Computed values

crystal & symmetry & theory & remark & B$_0$ [GPa] \\
\hline
AgPd$_2$Mg$_7$ & P3m1 & MACE-MPA-0 (machine-learned potential) & - & 47 \\
Cu$_6$Pt$_7$NiCo$_2$ & P1 & MACE-MPA-0 (machine-learned potential) & - & 192 \\
Al$_4$Pt$_2$Co & R$\bar{3}$m & GGA-PBEsol & - & 171 \\
Ga$_8$Ag$_6$Pd$_2$SrBa$_3$ & Fmm2 & PET-MAD-S 1.6 (machine-learned potential) & - & 58 \\
IrCrTi2 & P4/mmm & GGA-PBEsol & - & 220 \\
Cd5SSe3Te & R3m & Stillinger-Weber (force field) & - & 51 \\
AlPdSr$_2$ & R3m & PET-OMat-S (machine-learned potential) & - & 37 \\
PtPd$_5$Yb$_2$ & I4/mmm & r²SCAN & - & 137 \\
Ti$_6$CSb$_2$ & Fm$\bar{3}$m & r²SCAN & - & 141 \\
Ba$_5$Se$_3$STe & Imm2 & MACE-MPA-0 (machine-learned potential) & - & 38 \\
ZnCo$_2$V$_2$ & P4/mbm & r²SCAN & - & 205 \\
NiFe$_5$ & P$\bar{1}$ & GGA-PBEsol & doubtful: it relaxed to a cell whose proportions differ from the given one's by over 8% & 181 \\
ZnPtBa & P$\bar{6}$m2 & GGA-PBEsol & - & 60 \\
Ti3Nb3Ge4 & Amm2 & PET-OMat-S (machine-learned potential) & - & 153 \\
BeMnTe$_2$ & Cm & HSE06 & not the ground state & 49 \\
CdLiCsTe$_2$ & I$\bar{4}$m2 & GGA-PBEsol & - & 20 \\